According to PET-OMAD-S (machine-learned potential), CaMg₅As₄ (space group P-3m1, trigonal) (remark: without LO-TO splitting) has a top zone-centre optical mode of 281 cm^-1.

According to DFT-PBEsol, LuBiO₄ (space group P2₁/c, monoclinic) (remark: without LO-TO splitting) has a top zone-centre optical mode of 637 cm^-1.

At the PET-OMat-S (machine-learned potential) level, Pd₂NiTe₄ (space group C2/m, monoclinic) (remark: without LO-TO splitting) shows a top zone-centre optical mode of 163 cm^-1.

According to MACE-MPA-0 (machine-learned potential), Sc₃ZnN (space group Cmcm, orthorhombic) (remark: without LO-TO splitting) has a top zone-centre optical mode of 393 cm^-1.

According to DFT-PBEsol, Ca₅Pd₄Au (space group P4/mmm, tetragonal) (remark: without LO-TO splitting) has a top zone-centre optical mode of 242 cm^-1.

According to EAM (force field), Co₂PdNi₄ (space group R-3m, rhombohedral) (remark: without LO-TO splitting) has a top zone-centre optical mode of 308 cm^-1.

At the DFT-PBEsol level, CaAg₂Sn (space group Pmmn, orthorhombic) (remark: without LO-TO splitting) shows a top zone-centre optical mode of 198 cm^-1.

At the PET-MAD-S 1.6 (machine-learned potential) level, BaPd2Al (space group Pmmn) (remark: without LO-TO splitting) shows a top zone-centre optical mode of 288 cm^-1.